First-principles data

wurtzite gallium nitride (space group P6₃mc), Ga-site Li complexed with Ga-site Mg, charge -1, spin 1, about Cs symmetry, nucleus: Ga with 4 N at 1.92 to 1.96 Å, 1.92 Å from the atom with the most spin, mean of 2 alike | DD-PBE0 on HSE06 geometries (remark: the isotropic part lacks core polarization) | isotropic ⁶⁹Ga hyperfine coupling a: -49.6 MHz | axial ⁶⁹Ga hyperfine coupling b (A∥ = a + 2b): -0.68 MHz
beta-gallium oxide, Ga-site Fe complexed with Ga-site Ge, charge 0, spin 2, on the Ga site with 4 O at a mean 1.84 Å and the Ga site with 6 O at a mean 2.00 Å, about C1 symmetry, nucleus: Ga with 4 O at 1.81 to 1.86 Å, 3.36 Å from the atom with the most spin | DD-PBE0 on HSE06 geometries (remark: the isotropic part lacks core polarization) | isotropic ⁶⁹Ga hyperfine coupling a: 9.22 MHz | axial ⁶⁹Ga hyperfine coupling b (A∥ = a + 2b): 0.63 MHz